Computed values

indium zinc oxide (amorphous, 1 In per 5 Zn), O atom (of a hydroxyl; neighbours Zn at 1.99 Å (which has 5 O), Zn at 2.03 Å (4 O), Zn at 2.15 Å (5 O); H at 0.967 Å; 0.97 Å from the defect) at interstitial H (charge +1; as a hydroxyl; nearest metals Zn at 2.2 Å, Zn at 2.3 Å, Zn at 2.5 Å, Zn at 2.8 Å and Zn at 2.9 Å) by r²SCAN (remark: not checked against measurements; a learned potential made the glass; without the cell's charged background, about 0.2 eV higher per unit of positive charge; with the core hole its sign may differ) → O 1s binding energy shift without final-state effects, relative to the O average in the defect-free film 0.79 eV, initial-state ΔBE(O 1s) vs. the same atom without the defect 1.01 eV
a single Ti adatom on Mg(0001) by r²SCAN+rVV10 (remark: this method missed its lab check on barriers) → surface migration energy by the hopping mechanism, easiest direction 0.056 eV
amorphous In-Ga-Zn oxide (In:Ga:Zn = 1:2:1), O atom (bonded to 1 Ga and 2 Zn; 3.48 Å from the defect) at interstitial H (charge -1; as H on metal; nearest metals Zn at 1.6 Å, Ga at 1.8 Å, Ga at 2.6 Å, Ga at 3.2 Å and In at 3.2 Å) by LAK on r²SCAN geometries (remark: such values missed their lab check; a learned potential made the glass; usually not the lowest form at this charge; includes a lasting rearrangement of the glass) → NQCC C_Q for ¹⁷O 4.07 MHz
the reaction HCOOH* → CHOH* + O* on Mo(110) precovered with 2.7 N(CH3)2 per nm², 1.12 nm² cell by rev-vdW-DF2 (remark: the barrier may be too high, as the path starts above the reactants' lowest state) → TS O···C distance (bond cleavage) 1.79 Å, magnitude of the imaginary frequency at the transition state in the rigid-slab approximation 233 cm⁻¹, q$_{Bader}$(ads) at the TS -1.05 e, zero-point vibrational energy correction to the forward reaction barrier -0.04 eV
Mo3Si (Pm-3n), Cd on Si's site, rich limits set by the pure elements or spontaneous vacancies, ignoring other compounds by RPBE on r²SCAN geometries (remark: not checked against measurements) → Cd impurity formation energy in the Mo-rich limit, referenced to bulk Cd 1.49 eV, Cd impurity formation energy in the Si-rich limit, referenced to bulk Cd 2.72 eV
cobalt monosilicide (CoSi) (P2$_1$3, cubic), B20 structure, shear plane (001), shear direction [100], other stress components held at zero by r²SCAN (remark: this method missed its lab check) → ideal shear strength (first maximum of the true stress) 18.8 GPa, theoretical shear strength normalised by the shear modulus 0.139
a single Pd adatom at an A step (with a square microfacet) of Ru(0001) by r²SCAN+rVV10 (remark: the slab's magnetism may be an artefact) → E(step foot) − E(terrace) -0.981 eV
the aqueous cleavage of the Si-O bond of Si(OH)2F-OSi(OH)3 (a cluster model of SiO2) by HF, 2 further explicit waters, etchant at 1 mol/L, associative path by ωB97M-V/C-PCM//B3LYP-D4 (remark: this method missed its lab check) → free energy of the product complex with respect to the isolated reactants at 25 °C 16.8 kJ mol⁻¹
gallium zinc oxide (amorphous, 5 Ga per 1 Zn), Ga atom (bonded to 4 O at 1.81 to 1.86 Å) (the higher in coupling of 2 such), defect-free, melt-quenched sample 4 by r²SCAN (remark: such values missed their lab check; a learned potential made the glass) → ⁷¹Ga NMR quadrupolar coupling parameter C_Q -19.2 MHz, asymmetry parameter of the nuclear quadrupole interaction 0.72
α-quartz SiO2(10-10) with 7.6 vicinal silanols per nm², etch step (*O)2SiF2 + Cl2(g) → (*O)SiClF2 + *OCl (Cl2 breaking the Si-O back bond; once the site has reacted with 1 HF), 1.31 nm² cell by r²SCAN+rVV10 → outward supercell dipole with surface-bound products minus that of the starting surface 0.12 e Å
single gas-phase pair of neutral Os and Tl atoms, lowest state found, V(r)/(Z_1Z_2e²/4πε_0r) by scalar-relativistic r²SCAN (remark: not checked against measurements; lacks spin-orbit coupling, which matters here) → Coulomb screening function at an internuclear distance of 1.2 Å 0.00197, Coulomb screening function at an internuclear distance of 1.3 Å 0.00139, Coulomb screening function at an internuclear distance of 1.4 Å 0.000984, Coulomb screening function at an internuclear distance of 1.5 Å 0.000690, Coulomb screening function at an internuclear distance of 1.6 Å 0.000474, Coulomb screening function at an internuclear distance of 1.8 Å 0.000206
BN in the cubic F-43m structure with 6.25% of the N atoms replaced by Si (5.3×10²¹ cm⁻³), periodically repeated neutral impurity with -43m point symmetry, at the pure host's r2SCAN lattice constants, SOC not included by r²SCAN (remark: not checked against measurements; another form is close in energy, and other methods may prefer it; its carriers are neither clearly free nor bound) → doping-induced shift ΔE of the lowest sublevel of the split CB edge for minority-spin electrons 0.049 eV, spectral weight of the lowest level of the split conduction band edge (minority spin) 66 %, shift of the second-lowest minority-spin CBM-derived level upon doping 0.121 eV, minority-spin spectral weight of the second-lowest level of the split conduction band edge 29 %
monoclinic hafnium oxide, complex formed by a Nb-on-Hf substitution and a Mg-on-Hf substitution, charge -2, spin 1/2, about C1 symmetry, nucleus: O with 1 Nb at 2.04 Å and 2 Hf at 2.04 to 2.14 Å, 2.04 Å from the atom with the most spin by DD-PBE0 on HSE06 geometries → isotropic ¹⁷O hyperfine constant A$_{iso}$ 2.53 MHz, ¹⁷O anisotropic HFCC A$_{aniso}$ (A∥ = A$_{iso}$ + 2A_aniso) -3.57 MHz, ¹⁷O quadrupolar coupling constant C$_Q$ -1.46 MHz, atomic spin population (Voronoi partitioning) 0.030 electrons
P at the coincidence interface of Ru(0001) with TiN(001), one solute atom per 1.01 nm², matched at 16:11 surface cells, rotated by 4.3°, TiN strained by 3.1% and -0.2% by r²SCAN (remark: this method missed its lab check; an idealized interface, with no sites tried inside the TiN) → effect of solute on work of separation, per solute atom, Rice-Wang (positive = cohesion-enhancing, negative = embrittling), TiN-side fracture surface carrying the solute 1.54 eV, change in Griffith work of interfacial separation due to the solute, per unit area, solute on the TiN free surface after cleavage 0.24 J m⁻²
zinc selenide (ZnSe), complex formed by a Se-site vacancy and a Li-on-Zn substitution, charge +1, atom: Li with 3 Se at 2.42 Å, part of the defect by r²SCAN ΔSCF (remark: such values missed their lab check, which had only other elements) → Li 1s binding energy minus that of lithium substituting for zinc in charge state -1 1.38 eV, initial-state contribution to the Li 1s core-level shift relative to substitutional Li on the Zn site in charge state -1 1.24 eV, core-hole screening contribution to the Li 1s binding-energy shift with respect to substitutional Li_Zn with charge -1 0.14 eV
sulfur-substituted ZnO in the wurtzite structure at an anion-site concentration of 8.33%, homogeneous ferroelectric switching via the layered hexagonal (h-BN-like) state, Zn$_{48}$O$_{44}$S$_4$ supercell, zero external stress by GGA-PBEsol (remark: not checked against measurements) → polarization switching barrier 156.0 meV per formula unit, ΔE(reversed − initial), same dopant site occupancy 0.0 meV per formula unit, half of the polarisation reversal 2P_s along the c-axis 83.4 μC/cm²
amorphous In-Ga-Zn oxide (In:Ga:Zn = 5:1:6), O atom (bonded to 3 In and 1 Ga; 3.36 Å from the defect) at an O vacancy holding one H (charge +1; as H on metal; the missing O was bonded to 3 In; nearest metals In at 2.1 Å, In at 2.3 Å, In at 2.5 Å, Zn at 3.4 Å and In at 3.5 Å) by LAK on r²SCAN geometries (remark: such values missed their lab check; a learned potential made the glass) → NQCC C_Q for ¹⁷O -2.08 MHz
TS for Cd-Se bond breaking by H2O in the Cd(OH)(H$_2$O)$_2$-SeH cluster model of CdSe, in water, 3 further explicit waters, in pure water, hydrolysis; at this point: Cd-Se breaks by ωB97M-V/SMD//B3LYP-D4 → Wiberg index of the scissile Cd–Se bond to the leaving group 0.04, intrinsic atomic orbital (IAO) charge on the Cd center 1.56 e, leaving Se atom charge (IAO) -0.85 e
an extra P atom in amorphous Ru46W28N26, relaxed from the largest voids, mean over sites by r²SCAN (remark: this method missed its lab check; a learned potential made the glass; the glass settled further at some sites; single hops understate the barrier to diffusion) → energy barrier of the most facile single hop 0.96 eV, dissolution energy at the saddle point of the lowest-barrier hop, relative to bulk P 0.16 eV
anatase TiO2 with 1 W for Ti and 2 N for O in 16 formula units, lowest arrangement found, stress-free, space group Pm by r²SCAN+rVV10 (remark: not checked against measurements) → O contribution to the valence band maximum 0.56, N contribution to the valence band maximum 0.32, W contribution to the valence band maximum 0.09, Ti character of the CBM 0.94
amorphous InGaZnO_x (In/Ga/Zn molar ratio 1/4/1), In atom (bonded to 5 O; to 6 O without the defect; 2.72 Å from the defect) at an O vacancy holding one H (charge +1; as H on metal; the missing O was bonded to 1 In, 1 Ga and 1 Zn; nearest metals Ga at 2.1 Å, Zn at 2.1 Å, In at 2.7 Å, Ga at 2.7 Å and Zn at 3.1 Å) by LAK on r²SCAN geometries (remark: such values missed their lab check, which had only other elements; a learned potential made the glass) → ¹¹⁵In quadrupole coupling C_Q (eQV_zz/h) 205 MHz
orthorhombic Hf0.5Zr0.5O2(100) on amorphous SiO2, Hf atom (bonded to 6 O at 2.08 to 2.19 Å; 2.2 Å from the defect's centre; 3.5 Å into the orthorhombic Hf0.5Zr0.5O2 from the interface) at an O vacancy (charge +1; spin moment 1 μB; 4.5 Å into the orthorhombic Hf0.5Zr0.5O2 from the interface) in a stack by PBEsol ΔSCF on HSE06 geometries (remark: atoms' shifts narrowly missed their lab check; one small model of the interface; the alloy is an ordered stand-in; includes a move of the unpaired electrons, which photoemission may not show; the frozen core made Hf's shifts 21% too large in test molecules) → final-state contribution to the Hf 4f core-level shift relative to the same atom without the defect -0.32 eV
combined attack of HF and H$_3$O⁺ on a GeH(SiH$_3$)$_2$-SiH$_3$ cluster representing SiGe with Ge–Si bond rupture in aqueous medium, dissociative (D) path, 3 added explicit waters, 1 M preassembled etchant by PBE0-D3(BJ)/SMD//B3LYP-D4 (remark: this method missed its lab check; ωB97M-V's barriers for Ge and SiGe are far above those from measured etch rates) → Gibbs free energy barrier at 25 °C (largest rise from the reactants or any preceding minimum) 187.2 kJ mol⁻¹, log10 of the reaction rate per bond in 1/s from the Eyring equation at 25 °C with the preassociated etchant complex at 1 M -20.0
stepped silicon (001)-(2×1) surface, nonrebonded SB edge structure, all other surface sites capped by H, reaction Si3H8(g) → SiH(SiH3)2* + H* (dissociative adsorption) at two neighbouring atoms of a step's edge (bare Si and bare Si), in-plane supercell area 4.73 nm² by transition-state theory on HSE06-D3(BJ)//r²SCAN+rVV10 (remark: r2SCAN+rVV10 missed its lab check on barriers; a spin crossing wasn't calculated; its electronic state is in doubt) → log rate (base 10, s⁻¹ per free site) with the gas at 1 Torr as the initial state, at 400 °C 3.1, log rate (base 10, s⁻¹ per free site) with the gas at 1 Torr as the initial state, at 600 °C 2.9, log rate (base 10, s⁻¹ per free site) with the gas at 1 Torr as the initial state, at 800 °C 2.9, log rate (base 10, s⁻¹ per free site) with the gas at 1 Torr as the initial state, at 1000 °C 2.8, log10 k$_{ads}$→TS (k in s⁻¹) at 400 °C 9.5, log10 k$_{ads}$→TS (k in s⁻¹) at 600 °C 10.3
Si0.5Ge0.5(100)-(2×1), with one H on each dimer atom, then modified (H replaced by F: 4.9 per nm²), recoil ejection of SiF2 from the surface, kick along the outward normal to the group SiF2 as a whole, which has 2 Si-Si bonds to the surface and whose Si lies 3.01 Å below the highest atom, 1.22 nm² cell at 0 K, one trajectory after a recoil of 5.502 eV by r²SCAN molecular dynamics → ΔE$_{pot}$ at 13.3 fs 0.79 eV, ΔE$_{pot}$ at 28.3 fs 2.08 eV, ΔE$_{pot}$ at 47.8 fs 3.52 eV, ΔE$_{pot}$ at 89.8 fs 4.85 eV, ΔE$_{pot}$ at 269.8 fs 4.60 eV, ΔE$_{pot}$ at 383.8 fs 4.18 eV
the gas-phase protolysis Pt(CH3)3Cp + CH3SH → Pt(CH3S)(CH3)2Cp + CH4 by ωB97M-V//ωB97X-D3(BJ) (remark: this method missed its lab check on activation energies) → enthalpic barrier at 298 K from infinitely separated reactants along the singlet reaction path 145.4 kJ mol⁻¹
amorphous InGaZnO_x (In/Ga/Zn molar ratio 3/2/1), O atom (of a hydroxyl; neighbours Zn at 2.14 Å (which has 5 O), In at 2.18 Å (5 O), In at 2.36 Å (6 O), In at 2.50 Å (6 O); H at 0.978 Å; 0.98 Å from the defect) at interstitial H (charge +1; as a hydroxyl; nearest metals In at 2.3 Å, In at 2.5 Å, In at 2.6 Å, Zn at 2.7 Å and In at 2.8 Å), spectral broadening 1 eV, measured ZnO peak used as the energy calibration standard by LAK with a full core hole on r²SCAN geometries (remark: not checked against measurements; a learned potential made the glass) → O K-edge absorption cross section at the 1st of 3 peaks 1.31 Mb, O K-edge absorption cross section at the 2nd of 3 peaks 0.87 Mb, oxygen K-edge X-ray absorption cross section at peak 3 of 3 0.36 Mb
HZO (HfZrO$_4$) (Pc, monoclinic), complex formed by a Hf-site vacancy and a W-on-Hf substitution, polar orthorhombic phase, Hf and Zr in alternate (001) planes, charge -3, spin 1/2, about C1 symmetry, nucleus: Hf with 7 O at 2.07 to 2.21 Å, 3.75 Å from the atom with the most spin by PBEsol on HSE06 geometries → atomic spin population (Voronoi partitioning) 0.003 electrons
Nb diffusion along the Cu(111)/β-Si$_3$N$_4$(0001) coincidence interface, 9:1 supercell match, relative rotation 0°, with the strain (-0.3% and -0.3%) applied to Si$_3$N$_4$ by r²SCAN (remark: this method missed its lab check; an idealized interface) → E$_{seg}$ relative to the most stable bulk Cu site (negative = bound) -0.74 eV
dangling bond on Si bonded to two C and one O, near the interface between SiO$_2$ and the underlying 3C-SiC(001), 0.7 Å into the 3C-SiC from interface 1 by HSE (remark: one site in one model; this method failed its lab check) → disproportionation energy U_eff for 2 D^q → D^(q+1) + D^(q−1), q = 0 1.44 eV
hydroxylated (0001) slab of hexagonal La$_2$O$_3$ bearing 10.0 OH per square nanometer of surface, reaction O-AlCl2* + H2O → O-AlCl(OH)* + HCl (co-reactant's ligand exchange; following O-H* + AlCl3 → O-AlCl2* + HCl; the grafted Al is bonded to one O and one OH of the surface), in-plane supercell area 1.20 nm² by r²SCAN+rVV10 (remark: this method missed its lab check on barriers; other bonds change too; the barrier may be largely the molecule's release from another site; the products lie above the transition state; the saddle covers only part of the step; the saddle may be that of another motion) → activation energy with respect to the adsorbed reactant 0.94 eV, apparent barrier referenced to separated reactants 0.04 eV, max(E$_j$ − E$_i$) over all states i and later states j of the reaction path, including the desorbed state 1.91 eV
amorphous InGaZnO_x (In/Ga/Zn molar ratio 1/1/2), Ga atom (bonded to 4 O at 1.79 to 1.92 Å), defect-free, melt-quenched sample 7 by r²SCAN (remark: such values missed their lab check; a learned potential made the glass) → ⁷¹Ga NMR quadrupolar coupling parameter C_Q 27.1 MHz, asymmetry parameter of the nuclear quadrupole interaction 0.87